Computed values

In3PdLa (I4mm) was studied in DFT (PBEsol) (remark: without LO-TO splitting), where its highest zone-center phonon frequency equals 209 cm⁻¹.

Ti2Ta2GeSi (P4mm) was studied in HSE06 hybrid DFT (remark: without LO-TO splitting), where its highest zone-center phonon frequency equals 421 cm⁻¹.

Al5NP4 (R3m) was studied in GFN1-xTB (tight binding) (remark: without LO-TO splitting), where its highest zone-center phonon frequency equals 516 cm⁻¹.

ZrAg2Cl6 (R-3) was studied in HSE06+D3(BJ) (remark: without LO-TO splitting), where its highest zone-center phonon frequency equals 334 cm⁻¹.